Computed values

| crystal | space group | system | theory | work function φ [eV] |
|---|---|---|---|---|
| (10$\bar{1}$1)-oriented MgRh$_2$Bi$_4$ surface | R$\bar{3}$m | t$_{film}$ = 7.7 Å | HSE | 4.22 |